Q: What does hybrid DFT (HSE06) give for Sr5P8 (C2/m)?
A: The calculated bandgap is 1.87 eV.

Task: estimate the DFT (r2SCAN) result for Cr2GaC (P63/mmc).
Answer: calculated bandgap 0.00 eV
Experiment gives Cr2GaC (P63/mmc) a band gap of 0 eV (Cr2AlC type, a metal, no gap).